Crystal & System & Functional & Remark & Defect-induced band shift relative to the Fermi level in cation plane 7 [eV] & Defect-induced band shift relative to the Fermi level in cation plane 8 [eV] \\
\hline
a shorted capacitor of wurtzite Al0.67Sc0.33N (0001) between Pt(111) electrodes & 8 cation planes thick, ordered alloy with zigzag chains of the rarer cation, fcc Pt strained to fit the film, abrupt single-domain model, polarized from bottom to top, with one added N atom in the layer of cation plane 3 from the bottom, one per 55 Å², neutral cell, planes counted from the interface that the polarization points away from & r2SCAN+rVV10 & not checked against measurements & 0.05 & 0.02 \\